DFT results

At the DFT-r2SCAN level, an O atom (bonded to 3 Ga; 3.05 Å from the defect) at interstitial H (charge +1; as a hydroxyl; nearest metals Ga at 2.4 Å, Ga at 2.6 Å, Zn at 2.6 Å, Ga at 2.6 Å and Zn at 3.2 Å) in amorphous Ga-Zn oxide (Ga:Zn = 2:1) (remark: such values missed their lab check; a learned potential made the glass) shows a C_Q(¹⁷O) of 4.27 MHz and an asymmetry parameter of the nuclear quadrupole interaction of 0.43.

At the HSE06 on r²SCAN geometries level, an O atom (bonded to 3 In at 2.05 to 2.12 Å) in amorphous ternary oxide containing indium and zinc in a mole ratio of 2 to 1 (defect-free, quenched sample 3) (remark: such values missed their lab check; a learned potential made the glass) shows a C_Q(¹⁷O) of 4.23 MHz.